rhombohedral SiGeSb2Se6 in R-3, ordered, space group R-3, 0% unlike pairs | r2SCAN+rVV10 (remark: doubtful: it includes the strain energy of another functional's geometry) | total-energy difference E − E(ordered R3): 1.975 meV atom⁻¹